First-principles data

According to PBE, the (11-20) surface of CdZn4S4Se in R3m (3.9 Å film) has a mean nearest-neighbor separation of 2.304 Å, an extent of the slab's atomic coordinates along the surface normal of 2.918 Å and a shortest nearest-neighbor distance of 2.263 Å.

According to PBE, a sheet of TlInI2 has a mean nearest-neighbor separation of 3.281 Å, a z_max − z_min of the atomic positions of 3.431 Å, a lattice parameter a of 7.043 Å, a lattice parameter b of 21.10 Å, a mean nearest-neighbour (NN) distance of indium for a coordination number of 5 of 3.463 Å and a mean nearest-neighbour (NN) distance of thallium for a coordination number of 5 of 3.485 Å.

At the PBE level, CSi3 (100) in Fmm2 (film 5.1 angstroms in thickness) shows a mean nearest-neighbor separation of 1.888 Å, an extent of the slab's atomic coordinates along the surface normal of 3.828 Å and a shortest nearest-neighbor distance of 1.812 Å.

At the PBEsol level, the (11-20) surface of SrPbF4 in R-3m (8.3 Å film) shows a mean nearest-neighbor separation of 2.385 Å, an extent of the slab's atomic coordinates along the surface normal of 6.102 Å and a shortest nearest-neighbor distance of 2.328 Å.